Calculated properties

At the r2SCAN level, Ti2W3N5 in Ama2 (species: HfO2 O2) shows an energy given off on taking up solid HfO2 of 0 eV per formula unit of HfO₂, a mass that the first step takes up as HfO2 of 0.00 %, an energy given off on taking up O2 of 6.98 eV per molecule and a mass that the first step takes up as O2 of 6.7 %.
According to r²SCAN+rVV10, triclinic Nd₈Y₄Mg₄O₂₀BrCl₃ in P1 has a volume of 15 Å³/atom.
According to r²SCAN+rVV10, the (112̄3) surface plane of hexagonal intermetallic K₂Ag in P6₃/mmc has a surface energy of 0.1 J/m2.
According to r2SCAN, TiNb4S4 in I4/m has a density of 5.92 g/cm³, a cohesive energy of 5.79 eV/atom and a states at Fermi level of 0.513 per eV per atom.
At the r2SCAN level, the (100) surface plane of o-Zr₃N₄ shows an ionization energy of 5.7 eV.
At the r2SCAN level, monoclinic Ba₃PO₂N₂H in C2/c shows a volume of 17 Å³/atom.
At the r²SCAN+rVV10 level, the (0001) surface plane of 1T-TiS₂ shows a surface energy of 0.2 J/m2.
According to r2SCAN, monoclinic Sc₆Se₅S in C2/m has a volume of 20 Å³/atom.
At the HSE06 level, β-Y₂Si₂O₇ in C2/m shows a calculated band gap of 6.6 eV.
At the r2SCAN level, Sc3NbO in Pm-3m shows a density of 4.66 g/cm³, an energy above competing phases of 127 meV/atom, a cohesive energy of 5.43 eV/atom and a states at Fermi level of 0.88 per eV per atom.
At the r²SCAN+rVV10 level, orthorhombic indium selenide In₄Se₃ in Pnnm shows a density of 5.95 g/cm³, an energy above competing phases of 8 meV/atom and a cohesive energy of 3.21 eV/atom.
At the r2SCAN level, a neutral O vacancy in Lu3HfV4O12 in P21/m (O-rich) shows a formation energy of 6.0 eV.